When InGaZnO4:La (R3m, 11.1% substitution on the Zn site, [La] = 1.4×10²¹ cm⁻³) (crystal with separate Ga and Zn layers, neutral dopants in a periodic supercell, undoped r2SCAN lattice parameters, without SOC) is calculated with LAK on r2SCAN geometries (remark: the same calculation in HSE06 missed its lab check), the E_F − E_V is 3.486 eV, the increase in the optical absorption threshold energy is 1.519 eV, the electron effective mass from the plasma frequency is 0.473 m_0 and the unscreened plasma energy ħω_p is 1.99 eV. We ran r²SCAN on P6_3mc InN with a substitutional O_N concentration of 4.5×10²⁰ cm⁻³ (1.39% of N sites) (periodic charge-neutral doping, pristine r2SCAN lattice constants, SOC not included) (remark: the same calculation in HSE06 missed its lab check) and found that its E_F − E_V is 1.293 eV, its increase in the optical absorption threshold energy is 1.328 eV, its electron effective mass from the plasma frequency is 0.337 m_0 and its unscreened plasma energy ħω_p is 1.35 eV. We ran HSE06 on r2SCAN geometries on c-SrTiO3:F (Pm-3m) with F_O on 2.08% of O sites, 1.0×10²¹ cm⁻³ (periodic charge-neutral doping, pristine r2SCAN lattice constants, SOC not included) (remark: this method missed its lab check; forms that distort the whole host were lower) and found that its E_F − E_V is 3.589 eV, its electron effective mass from the plasma frequency is 0.696 m_0 and its unscreened plasma energy ħω_p is 1.44 eV. We ran TASK on r2SCAN geometries on BAs (F-43m) with Se on 3.12% of the As sites (1.1×10²¹ cm⁻³) (periodic array of neutral dopants, at the undoped r2SCAN lattice, no spin-orbit coupling) (remark: the same calculation in HSE06 missed its lab check) and found that its E_F − E_V is 1.844 eV, its electron effective mass from the plasma frequency is 0.365 m_0 and its unscreened plasma energy ħω_p is 2.08 eV. We ran r²SCAN on MgZnO2 (Pmc21) with 6.25% of the Mg sites occupied by In (1.3×10²¹ cm⁻³) (neutral dopants arranged periodically in an ordered alloy, fixed undoped r2SCAN cell, without spin-orbit interaction) (remark: the same calculation in HSE06 missed its lab check; the Fermi level is uncertain) and found that its E_F − E_V is 3.376 eV and its increase in the optical absorption threshold energy is 0.731 eV.